V2MoRe intermetallic (space group No. 225), (311) facet | r²SCAN | surface energy σ: 3.59 J m⁻²
CsCl-type TmCd(111) surface | r²SCAN | surface energy σ: 1.28 J m⁻²
ferroelectric lithium tantalate (space group No. 161) | r2SCAN+rVV10 | shear elastic modulus: 95 GPa | Young's modulus E: 233 GPa [measured: shear modulus 92.02 GPa (trigonal, 298 K, Hill average of measured adiabatic single-crystal elastic constants), Young's modulus 200 GPa (approximate value)]
arsenopyrite-type FeAsTe | r²SCAN | crystal density: 7.99 g/cm3 | decomposition energy ΔEd (compound minus competing phases): -6 meV per atom | crystal binding energy relative to isolated atoms: 3.38 eV atom⁻¹ [measured: density 7.98 g/cm³ (arsenopyrite type, 298 K, X-ray density)]
yttrium fluoride (space group No. 165) | r²SCAN | crystal density: 5.28 g/cm3 | decomposition energy ΔEd (compound minus competing phases): 27 meV per atom | crystal binding energy relative to isolated atoms: 6.15 eV atom⁻¹ [measured: YF3 (Pnma): cohesive energy 6.14 eV per atom (heats of formation); YF3 (orthorhombic YF3 type, Pnma): density 5.069 g/cm³ (X-ray density, X-ray diffraction)]
Zr2CSe MAX phase | GGA-PBEsol | bulk modulus: 167 GPa
RaMn2As2 (radium manganese arsenide) (space group No. 139) | r²SCAN | largest site-resolved magnetic moment: 3.97 μ_B | saturation magnetisation μ_0M_s: 0.00 T | lowest energy among non-FM spin configurations, referenced to FM: -432 meV per magnetic atom
MnAl7Ru8O32 (manganese aluminum ruthenium oxide) (space group No. 2) | HSE | crystal density: 5.56 g/cm3 | decomposition energy ΔEd (compound minus competing phases): 47 meV per atom
SrBi2Nb2O9 (space group Cmc21) | DD-r2SCANH with spin-orbit coupling | lowest direct band-to-band transition energy minus band gap in DD-r2SCANH: 0.00 eV
MgHg2Te3 (magnesium mercury telluride) (space group No. 9), O interstitial (O(i)) | the study of a defect (r2SCAN+rVV10, against HSE06's band edges) | defect formation energy for a midgap Fermi level, minimized over the allowed atomic chemical potentials: 2.53 eV | interstitial formation energy at mid-gap (elemental reference): -1.55 eV
Bi3CoNb12O36 (bismuth cobalt niobium oxide) (space group No. 1), (100) facet | r²SCAN | surface energy σ: 0.67 J m⁻²
Ba3Ga4O9 (barium gallium oxide) (space group No. 166) | r²SCAN | atomic volume: 12.7 A^3/atom
NbV3C2 (niobium vanadium carbide) (space group No. 74), (010) facet | r2SCAN+rVV10 | surface energy σ: 3.03 J m⁻²
Pb2Ti3O8 (lead titanium oxide) (space group No. 12) | HSE | atomic volume: 14.2 A^3/atom
Cu2HfIn intermetallic (space group No. 225) | r²SCAN | bulk modulus: 136 GPa
PrMg4Pd2 intermetallic (space group No. 136) | RPBE (remark: −0.83 eV on another face) | CO adsorption energy using the revised PBE functional of Hammer, Hansen and Nørskov: -1.033 eV